Calculated properties

orthorhombic NbReS8Zr2 (space group Imm2) | r²SCAN+D3(BJ) | energy of formation: -1.3 eV/atom